DFT results

r2SCAN run on Ti₃O₄ (space group Cmcm) finished: max. atomic moment = 0.54 μ_B, Js = 0.00 T, absolute value of the spin polarization at EF = 0.0 %, E(lowest non-FM order) − E(FM) = -6 meV per magnetic atom
HSE06 run on CdZn₃Te₄ (space group P4̄m2) finished: calculated minimum direct band gap = 1.96 eV
r2SCAN0 run on AlPO4 (space group Cmcm) finished: calculated minimum direct band gap = 8.91 eV, crystal density = 3.56 g/cm³, E_hull (compound itself excluded from the hull) = 59 meV atom⁻¹ [observed: AlPO4 (phase not stated): density 2.56 g/cm³ (specific gravity)]
PBEsol run on Rb₂Tl₈S₅ (space group I422) finished: net magnetic moment μ = 0.00 Bohr magnetons per atom